First-principles data

Task: estimate the r2SCAN+U result for Sr9Co2Mn5O21 [C2/c].
Answer: pressure derivative of the band gap 6.3 meV/GPa, theoretical volumetric deformation potential of the energy gap -0.71 eV, theoretical aV (lowest direct gap) -0.66 eV, logarithmic volume derivative of the magnetic moment 0.24 and bulk modulus −V(∂P/∂V) 112 GPa

Task: estimate the r2SCAN+rVV10 result for monoclinic Li2HPO3·H2O [P2_1/c, #14].
Answer: pressure derivative of the band gap 175 meV/GPa, theoretical volumetric deformation potential of the energy gap -5.18 eV, theoretical aV (lowest direct gap) -5.18 eV and bulk modulus −V(∂P/∂V) 29.6 GPa

Q: What does r²SCAN give for Zn2AlCr3S8 [R-3m]?
A: The pressure derivative of the band gap is -22.7 meV/GPa, the theoretical volumetric deformation potential of the energy gap is 2.16 eV, the theoretical aV (lowest direct gap) is 2.16 eV, the logarithmic volume derivative of the magnetic moment is 0.37 and the bulk modulus −V(∂P/∂V) is 95.4 GPa.

Q: What does r2SCAN+U give for triclinic Mg1 O10 V5 [P1, #1]?
A: The pressure derivative of the band gap is -19.3 meV/GPa, the theoretical volumetric deformation potential of the energy gap is 2.69 eV, the theoretical aV (lowest direct gap) is 2.73 eV, the logarithmic volume derivative of the magnetic moment is 0.29 and the bulk modulus −V(∂P/∂V) is 140 GPa.

Q: What does r²SCAN give for triclinic Cu1 O8 W2 Y1 [P-1, #2]?
A: The pressure derivative of the band gap is -43.5 meV/GPa, the theoretical volumetric deformation potential of the energy gap is 3.72 eV and the bulk modulus −V(∂P/∂V) is 85.4 GPa.

Q: What does r²SCAN give for monoclinic O7 Rb2 Se2 [C2/c, #15]?
A: The pressure derivative of the band gap is 42.8 meV/GPa, the theoretical volumetric deformation potential of the energy gap is -0.95 eV, the theoretical aV (lowest direct gap) is -1.21 eV and the bulk modulus −V(∂P/∂V) is 22.1 GPa.

Q: What does r²SCAN give for BaFe2OS2 [Pmmn]?
A: The pressure derivative of the band gap is -39.2 meV/GPa, the theoretical volumetric deformation potential of the energy gap is 2.14 eV, the theoretical aV (lowest direct gap) is 2.26 eV, the logarithmic volume derivative of the magnetic moment is 0.23 and the bulk modulus −V(∂P/∂V) is 54.5 GPa.

Task: estimate the r²SCAN result for RbK2YV2O8 [P-3m1].
Answer: pressure derivative of the band gap 7.1 meV/GPa, theoretical volumetric deformation potential of the energy gap -0.35 eV, theoretical aV (lowest direct gap) -0.36 eV and bulk modulus −V(∂P/∂V) 49.7 GPa